Computed values

Compound & Symmetry & Theory & Result \\
\hline
Sc-Mo-Ni compound Sc2MoNi9 & P4/mmm, tetragonal & r2SCAN & 3d-projected local density of states at the Fermi level per eV per scandium atom 0.030; 4d-projected local density of states at the Fermi level per eV per molybdenum atom 1.48; 3d-projected local density of states at the Fermi level per eV per nickel atom 0.23 \\
Ba-La-Au compound BaLaAu4 & I-4m2, tetragonal & r2SCAN & imaginary part of the interband dielectric function at 0.5 eV 58; imaginary part of the interband dielectric function at 0.75 eV 41; imaginary part of the interband dielectric function at 1 eV 22; imaginary part of the interband dielectric function at 1.25 eV 18; imaginary part of the interband dielectric function at 1.5 eV 16; imaginary part of the interband dielectric function at 2 eV 13 \\